r2SCAN on HSE06 geometries predicts that the magnesium-copper pair ($\mathrm{Mg_{Al}}$–$\mathrm{Cu_{i}}$) in corundum (Al$_{2}$O$_{3}$) (charge +1, spin 1/2, about C1 symmetry, nucleus: O with 4 Al at 1.90 to 2.08 Å and 1 Cu at 2.09 Å, 2.09 Å from the atom with the most spin) (remark: in a test radical the isotropic part was over 25% off the all-electron value) has an isotropic ¹⁷O HFCC of 4.82 MHz and an axial component of the ¹⁷O hyperfine tensor, (A∥ − A$_{iso}$)/2 of -0.57 MHz.
r2SCAN on HSE06 geometries predicts that the carbon-carbon pair ($\mathrm{C_{O}}$–$\mathrm{C_{O}}$) in monoclinic ZrO$_{2}$ in P2$_{1}$/c, no. 14 (charge +1, spin 1/2, on the O site with 3 Zr at a mean 2.09 Å and the O site with 3 Zr at a mean 2.09 Å, about C1 symmetry, nucleus: O with 4 Zr at 2.16 to 2.28 Å, 2.97 Å from the atom with the most spin) (remark: in a test radical the isotropic part was over 25% off the all-electron value) has an isotropic ¹⁷O HFCC of -5.66 MHz and an axial component of the ¹⁷O hyperfine tensor, (A∥ − A$_{iso}$)/2 of -3.34 MHz.
HSE06 hybrid DFT predicts that Ag on Hf's site in monoclinic HfO2 in P21/c (charge -2, spin 1/2, about C1 symmetry, nucleus: O with 3 Hf at 2.13 to 2.19 Å and 1 Ag at 2.23 Å, 2.23 Å from the atom with the most spin) has an isotropic ¹⁷O HFCC of -48.7 MHz, an axial component of the ¹⁷O hyperfine tensor, (A∥ − A$_{iso}$)/2 of -19.2 MHz, a ¹⁷O quadrupolar coupling constant C$_{Q}$ of -1.49 MHz, an electric field gradient asymmetry parameter of 0.43, a Voronoi spin population of the atom of 0.111 electrons and a net s-electron spin within the atom's projector augmented-wave sphere of 0.006 electrons.
PBEsol on HSE06 geometries gives manganese substituting for hafnium ($\mathrm{Mn_{Hf}}$) in ordered Hf$_{0.5}$Zr$_{0.5}$O$_{2}$ in Pc, no. 7 (polar orthorhombic phase, Hf and Zr in alternate (001) planes, charge -2, spin 5/2, about C1 symmetry, nucleus: O with 2 Zr at 2.11 to 2.19 Å, 1 Mn at 2.17 Å and 1 Hf at 2.18 Å, 2.17 Å from the atom with the most spin) an isotropic ¹⁷O HFCC of -6.35 MHz, an axial component of the ¹⁷O hyperfine tensor, (A∥ − A$_{iso}$)/2 of -0.97 MHz, a ¹⁷O quadrupolar coupling constant C$_{Q}$ of -0.86 MHz and a Voronoi spin population of the atom of 0.048 electrons.
DD-PBE0 on HSE06 geometries gives the titanium-zinc pair ($\mathrm{Ti_{Ga}}$–$\mathrm{Zn_{Ga}}$) in β-Ga$_{2}$O$_{3}$ (charge +1, spin 1/2, on the Ga site with 4 O at a mean 1.84 Å and the Ga site with 6 O at a mean 2.00 Å, about C1 symmetry, nucleus: O with 3 Ga at 1.87 to 2.01 Å, 2.43 Å from the atom with the most spin) an isotropic ¹⁷O HFCC of -48.1 MHz, an axial component of the ¹⁷O hyperfine tensor, (A∥ − A$_{iso}$)/2 of -35.7 MHz, a ¹⁷O quadrupolar coupling constant C$_{Q}$ of 1.62 MHz and a Voronoi spin population of the atom of 0.209 electrons.
r2SCAN on HSE06 geometries gives Y on Ge's site next to Y on Ge's site in alpha-quartz GeO2 in P3121 (charge -1, spin 1/2, about C1 symmetry, nucleus: O with 2 Ge at 1.74 to 1.75 Å, 2.65 Å from the atom with the most spin) (remark: this charge is never the stable one; in a test radical the isotropic part was over 25% off the all-electron value) an isotropic ¹⁷O HFCC of -3.32 MHz and an axial component of the ¹⁷O hyperfine tensor, (A∥ − A$_{iso}$)/2 of -7.51 MHz.
r2SCAN on HSE06 geometries predicts that the sodium-vacancy pair ($\mathrm{Na_{Mg}}$–$\mathrm{Va_{Mg}}$) in rock-salt MgO (charge 0, spin 3/2, about Cs symmetry, nucleus: O with 6 Mg at 2.07 to 2.14 Å, 5.83 Å from the atom with the most spin) (remark: in a test radical the isotropic part was over 25% off the all-electron value) has an isotropic ¹⁷O HFCC of -1.58 MHz and an axial component of the ¹⁷O hyperfine tensor, (A∥ − A$_{iso}$)/2 of -2.37 MHz.
PBEsol on HSE06 geometries gives the nitrogen-lithium pair ($\mathrm{N_{O}}$–$\mathrm{Li_{i}}$) in α-quartz SiO$_{2}$ in P3$_{2}$21, no. 154 (charge -1, spin 1/2, about C1 symmetry, nucleus: O with 2 Si at 1.60 to 1.66 Å, 1.66 Å from the atom with the most spin) (remark: this charge is never the stable one) an isotropic ¹⁷O HFCC of -79.8 MHz, an axial component of the ¹⁷O hyperfine tensor, (A∥ − A$_{iso}$)/2 of -2.91 MHz, a ¹⁷O quadrupolar coupling constant C$_{Q}$ of -5.63 MHz and a Voronoi spin population of the atom of 0.035 electrons.